DFT results

compound, space group, system, method, remark, result
Fe9ReGe8, #8, middle dopant pair, DFT (r2SCAN), -, density of states within about 0.4 eV of the Fermi level 0.575 states/eV per atom; spin polarisation near the Fermi level -8.84 %; net spin moment of the cell 38.69 μB; largest spin moment on one atom 2.403 μB; interaction energy of the pair (negative for attraction) 0.142 eV
Mo2AlSiGe2, #38, -, hybrid DFT (HSE06), -, density of states within about 0.4 eV of the Fermi level 0.342 states/eV per atom
Ti2Pd3Au4, #12, -, mBEEF, -, density of states within about 0.4 eV of the Fermi level 0.467 states/eV per atom
titanium disilicide, #15, "niobium atom occupying a titanium lattice site, 1 in every 10 substituted", hybrid DFT (HSE06), -, density of states within about 0.4 eV of the Fermi level 0.230 states/eV per atom
ordered Hf0.5Ti0.5Cr2, #216, "neutral chromium-on-titanium antisite defect, simulation box of 24 atoms", DFT (PBEsol), -, density of states within about 0.4 eV of the Fermi level 0.742 states/eV per atom
Sc3Se, #63, -, TM, -, density of states within about 0.4 eV of the Fermi level 1.000 states/eV per atom
V8Al, #12, -, DFT (r2SCAN), -, density of states within about 0.4 eV of the Fermi level 1.260 states/eV per atom
Hf4InN3, #194, "carbon atom occupying a nitrogen lattice site (site 2 of 2), 1 in every 18 substituted", hybrid DFT (HSE06), -, density of states within about 0.4 eV of the Fermi level 0.184 states/eV per atom
ordered BaAl2Si1.5Ge0.5, #115, "neutral vacant silicon site (5-fold site), simulation box of 30 atoms", optB88-vdW, -, density of states within about 0.4 eV of the Fermi level 0.368 states/eV per atom
ordered Sn1.5Ge3.5C, #8, "antimony atom occupying a tin lattice site (site 1 of 3), 1 in every 9 substituted", hybrid DFT (HSE06), -, density of states within about 0.4 eV of the Fermi level 0.131 states/eV per atom
Ir2Sn, Pnma, -, DFT (r2SCAN), -, density of states within about 0.4 eV of the Fermi level 0.495 states/eV per atom
TiV2NbO8, #6, -, DFT (r2SCAN), -, density of states within about 0.4 eV of the Fermi level 0.265 states/eV per atom; spin polarisation near the Fermi level 69.42 %; largest spin moment on one atom 1.149 μB
Cu6InSn, #187, -, r2SCAN+D3(BJ), -, density of states within about 0.4 eV of the Fermi level 0.280 states/eV per atom
NiAu3As8, #148, "palladium atom occupying a gold lattice site, 16.7% Pd substitution", DFT (LDA), -, density of states within about 0.4 eV of the Fermi level 0.406 states/eV per atom
BaAu3Ga2, #191, "neutral vacant gold site, simulation box of 36 atoms", OFR2, -, density of states within about 0.4 eV of the Fermi level 0.452 states/eV per atom
BaAg4As2, #136, -, DFT (PBEsol), -, density of states within about 0.4 eV of the Fermi level 0.260 states/eV per atom
Rh2Pd, #139, "ruthenium atom occupying a rhodium lattice site, 1 in every 18 substituted", DFT (LDA), -, density of states within about 0.4 eV of the Fermi level 1.583 states/eV per atom
Ti2Sn3SSe9, #1, -, MS-PBEl, -, density of states within about 0.4 eV of the Fermi level 0.329 states/eV per atom
Mg5La6Ag, Cmmm, -, hybrid DFT (HSE06), -, density of states within about 0.4 eV of the Fermi level 0.847 states/eV per atom
Ni7AgB4, #38, far configuration, SCAN+rVV10, -, density of states within about 0.4 eV of the Fermi level 0.538 states/eV per atom
Sr2Pt3Ga4Sn, #115, "calcium atom occupying a strontium lattice site, 1 in every 8 substituted", DFT (r2SCAN), -, density of states within about 0.4 eV of the Fermi level 0.435 states/eV per atom
La9In3N2, P-3m1, -, DFT (LDA), -, density of states within about 0.4 eV of the Fermi level 0.840 states/eV per atom
PtPdSn4, #123, "neutral vacant tin site, simulation box of 24 atoms", HISS, -, density of states within about 0.4 eV of the Fermi level 0.321 states/eV per atom
Ir3Ga2Al, #123, "tin atom occupying a gallium lattice site, 1 in every 8 substituted", DFT (PBEsol), "doubtful: the average over energy may be far from the value at the Fermi level itself, and can even change the other way", density of states within about 0.4 eV of the Fermi level 0.277 states/eV per atom
CuSn2Sb3, #9, "gallium atom occupying a tin lattice site (site 2 of 2), 1 in every 12 substituted", vdW-DF-cx, -, density of states within about 0.4 eV of the Fermi level 0.197 states/eV per atom
Ga3S4, #12, -, r2SCAN+D3(BJ), -, density of states within about 0.4 eV of the Fermi level 0.160 states/eV per atom
WCrCo2, P4/mmm, -, r2SCAN-L, -, density of states within about 0.4 eV of the Fermi level 0.903 states/eV per atom
W2MoSiC4, #156, "neutral silicon-on-molybdenum antisite defect, simulation box of 32 atoms", MS2, -, density of states within about 0.4 eV of the Fermi level 0.471 states/eV per atom
Al2MoW4, R-3m, -, r2SCAN+D3(BJ), -, density of states within about 0.4 eV of the Fermi level 0.668 states/eV per atom; energy of mixing from Al2W5 and Al2Mo5 in the R-3m structure -26.80 meV/atom
TiWP2, P-3m1, "neutral Ti interstitial, 36-atom cell", hybrid DFT (HSE06), -, density of states within about 0.4 eV of the Fermi level 0.343 states/eV per atom
Ta6Ga5, #194, "neutral gallium self-interstitial, simulation box of 44 atoms", optPBE-vdW, -, density of states within about 0.4 eV of the Fermi level 0.389 states/eV per atom
La2ZnGe, #225, "neutral hydrogen interstitial, simulation box of 32 atoms", vdW-DF2, -, density of states within about 0.4 eV of the Fermi level 0.785 states/eV per atom